thallium plutonium titanium telluride Tl3Pu2TiTe6 (C2/m) / r2SCAN+rVV10 / electron density-of-states effective mass: 4.8 m₀ / electron effective density of states (Nc) at 300 K: 2.6e+20 cm^-3 / energy of the next same-spin conduction band above the lowest conduction band: 0.00 eV / ΔE from CBM to opposite-spin CBM: 0.78 eV / effective mass of holes: 0.51 m₀ / hole DOS effective mass: 0.29 m₀
LiP4N7 (C2/c) / DFT-r2SCAN / electron density-of-states effective mass: 1.3 m₀ / electron effective density of states (Nc) at 300 K: 3.7e+19 cm^-3 / energy separation between the two lowest conduction bands: 0.58 eV / effective mass of holes: 1.5 m₀ / hole DOS effective mass: 7.0 m₀ / effective density of states at the valence band edge at 300 K: 4.7e+20 cm^-3